First-principles data

r2SCAN meta-GGA gives Sr$_{12}$SiGe$_{3}$O$_{4}$ in Pm an average electron effective mass of 0.19 m₀.

optB86b-vdW predicts that Hf6CuAs2 in P31m has a DOS near E$_{F}$ (about ±0.4 eV) of 0.709 states/eV per atom.

HSE06 hybrid DFT predicts that CaCoF$_{4}$ (calcium cobalt fluoride) in I4$_{1}$/a has a magnetic moment per atom of 0.5 μB/atom.

HISS predicts that the Pd-Au-Zn compound Pd$_{8}$AuZn$_{2}$ in C2/m has a DOS near E$_{F}$ (about ±0.4 eV) of 0.414 states/eV per atom.

HSEsol gives a neutral Si monovacancy in Ti$_{3}$FeAl$_{3}$Si$_{2}$ (titanium iron aluminum silicide) in P31m (periodic cell with 27 atoms) a DOS near E$_{F}$ (about ±0.4 eV) of 0.494 states/eV per atom.

HSEsol predicts that Cr substituting for In (site 1 of 2) in epsilon-InSe in P-6m2 (25% Cr) (remark: doubtful: the moment doesn't fit the electron count, so bands are partly filled on this k-mesh) has a calculated energy gap between occupied and unoccupied states of 0.000 eV, a net spin magnetisation per cell of 3.869 μ_B and a highest spin moment of any atom of 3.640 μ_B.

r2SCAN meta-GGA gives Sb substituting for vanadium in mcbirneyite (Cu$_{3}$V$_{2}$O$_{8}$) (substituted fraction x = 1/4) a highest spin moment of any atom of 0.696 μ_B.

DFT (PBEsol) gives ZrTiCu in I4mm a DOS near E$_{F}$ (about ±0.2 eV) of 0.643 states/eV per atom and a ⟨v$_{F}$⟩ of 3.394 10⁵ m/s.

DFT (PBEsol) gives La substituting for Ba in Ba3Sr3As4P2 in P-62m (1 in 9) a calculated energy gap between occupied and unoccupied states of 0.000 eV.

r2SCAN+SOC gives Nb substituting for Ca in CaHf$_{3}$N$_{4}$ (calcium hafnium nitride) in P6$_{3}$/mmc (substituted fraction x = 1/6) (remark: doubtful: it includes the strain energy of another functional's geometry) a substitution energy E$_{sub}$ of 1.8 eV.

Experimentally, undoped Sr3V2O8 (rhombohedral, R-3m) has an optical gap of 3.85 eV (fundamental absorption boundary, optical absorption). r2SCAN+rVV10 gives Br substituting for O (2-fold site) in palmierite-type Sr$_{3}$V$_{2}$O$_{8}$ (substituted fraction x = 1/16) (remark: doubtful: the cell's symmetry or starting geometry may have kept it from a lower structure) a calculated largest spacing between adjacent energy levels near the Fermi level of 3.273 eV and a calculated energy gap between occupied and unoccupied states of 0.000 eV.

DFT (PBEsol) predicts that SnGe4SSe4 in R3m has a volume per atom of 22 A^3/atom.

HSE06+D3 gives Sn$_{3}$ZnO$_{4}$ (tin zinc oxide) in Amm2 a volume per atom of 17 A^3/atom.

DFT (PBEsol) predicts that a neutral Li monovacancy in tavorite-type LiCoSO$_{4}$F (32-atom supercell, referenced to the pure elements) has a defect formation enthalpy ΔH$_{f}$ of 3.3 eV.

r2SCAN meta-GGA predicts that the Ti-V-Mo compound TiV$_{4}$Mo in Cmmm has a mean nearest-neighbour (NN) distance of titanium for a coordination number of 8 of 2.715 Å.

HSE06 hybrid DFT predicts that Fe substituting for vanadium in pyrochlore Y$_{2}$V$_{2}$O$_{7}$ (substituted fraction x = 1/8) has a net spin magnetisation per cell of 11 μ_B and a highest spin moment of any atom of 4.115 μ_B.